According to transition-state theory on r2SCAN+rVV10, the reaction O-H* + RuCpEt(CO)2 → O-Ru(C5H5)(CO)2* + C2H6 (RuCpEt(CO)2 = dicarbonyl(cyclopentadienyl)(ethyl)ruthenium) at a full inhibitor layer of bis(dimethylamino)dimethylsilane (bound by SiMe2(NMe2)2 + H* → SiC4H12N* + C2H7N; 0.7 per nm²) on methylated amorphous SiO2 with 2.8 × 10¹⁴ Si-CH3/cm² and 1.4 × 10¹⁴ OH/cm² (SiOCH model) (1.45 nm² cell, gas at 10 Pa) (remark: not checked against measurements; an unconfirmed saddle; one patch of a glass that a learned potential made; the slab may have a lower form; with estimated vibrations) has a log10 A (s⁻¹), reaction from the adsorbed state, 250 °C of 12.7 and a log10 of the surface reaction rate constant relative to the adsorbed state, k in s⁻¹, T = 250 °C of -8.7.
According to r2SCAN+rVV10, layered hexagonal (held flat) GaN with Zn on 16.7% of the cation sites and Hf on 16.7% of the cation sites (stress-free, one quasi-random Ga32Zn8Hf8N48 cell) has a crystal volume per cation-sublattice site of 23.29 Å^3 and a c/a of 1.379.
At the r²SCAN level, the asymmetric 48.9° grain boundary (1 -4 0)/(-10 -2 7) (Σ51) in CsCl-type NiAl shows a largest-hole radius (distance to nearest atomic nucleus) of 2.14 Å.
At the HSE06 on r2SCAN+rVV10 geometries level, polar Pca2₁ Hf0.5Zr0.5O2 containing Y on 6.25% of cation sites together with compensating O-site vacancies on 1.56% of O sites ((001) film at +2% biaxial strain, one quasi-random Hf15Zr15Y2O63 cell, uniform polarization reversal through the tetragonal structure) (remark: not checked against measurements; the tetragonal structure is no minimum here, so the path may pass by others) shows a switching barrier E_b of 39.3 meV per formula unit.
According to ωB97M-V//r2SCAN+rVV10, atomic F on bare alpha-MoO3(010) (coverage 0.77 per nm²) (remark: not checked against measurements) has an adsorption energy (negative if bound) of -0.42 eV and an adsorption energy with respect to 1/2 F2(g) of 0.40 eV.
At the rev-vdW-DF2//r2SCAN+rVV10 level, the reaction C5H13O2Si* + H2 → C5H14O2Si + H* at a full inhibitor layer of trimethoxy(propyl)silane (bound by Si(nPr)(OMe)3 → SiC5H13O2* + CH2O* + ½ H2; 2.0 per nm²) on bare (110) face of tungsten (1.48 nm² cell) (remark: r2SCAN+rVV10 missed its lab check on layers' densities and losses; the reference surface relaxed to a lower form) shows an energy change of reaction from isolated reactants to adsorbed products of -0.13 eV, a ΔE, separated reactants → separated products of 1.20 eV and a desorption energy of the gaseous by-product of 1.33 eV.
According to optB88-vdW//rev-vdW-DF2, CH3O adlayer on Al-terminated RuAl(100) (1.07 nm² cell) (remark: not checked against measurements; the surface itself rearranges; at best metastable in rev-vdW-DF2; a forced packing, past saturation; may be far too high, as forms that rebuild the surface were set aside) has a Ē_f per adsorbate (θ = 14.0 nm⁻², zero of energy: CH4(g), H2O(g), H2(g)) of 0.73 eV and a Ē_f per adsorbate (θ = 14.9 nm⁻², zero of energy: CH4(g), H2O(g), H2(g)) of 0.98 eV.
At the HSE06 level, a vacancy on the N sublattice in wurtzite AlN (charge -2, spin 1/2, about Cs symmetry, nucleus: Al with 3 N at 1.95 to 1.96 Å, 2.69 Å from the atom with the most spin, mean of 2 alike) (remark: the isotropic part lacks core polarization) shows an a_iso(²⁷Al) of 315 MHz and an axial part b of the aluminum-27 hyperfine interaction (A∥ = A_iso + 2b) of 20.2 MHz.
According to PBEsol in Quantum ESPRESSO on r2SCAN+rVV10 geometries, a shorted capacitor of wurtzite AlN (0001) between C-ended TaC(111) electrodes (8 cation planes thick, rock-salt TaC strained to fit the film, abrupt single-domain model) (remark: not checked against measurements) has an internal electric field along the film normal (positive along the polarization) of 9.0 MV/cm.
At the LDA level, layered hexagonal (held flat) ZnO with Mg on 50% of the cation sites, with the dopants filling adjacent basal planes in turn (stress-free, Zn24Mg24O48 cell) (remark: not checked against measurements) shows a relative energy with respect to the wurtzite phase of 3.5 meV per formula unit.
According to DD-PBE0 on HSE06 geometries, a Fe interstitial defect in beta-Si3N4 (space group P63/m) (charge 0, spin 1, about S6 symmetry, nucleus: Fe with 6 N at 2.47 to 2.48 Å and 6 Si at 2.77 Å, part of the defect and with the most spin) has a Voronoi spin population of the atom of 2.260 electrons.
According to rev-vdW-DF2, the reaction CHC* → CH* + C* on Co/Si-terminated CoSi(100) precovered with 12.8 Si per nm² (1.17 nm² cell) (remark: this method missed its lab check on clean surfaces' barriers; the barrier may be too high, as the path starts above the reactants' lowest state) has a reaction barrier measured from the adsorbed reactant of 1.35 eV and a transition-state destabilisation relative to the clean surface, both energies referenced to the gas (positive = less stable) of -0.15 eV.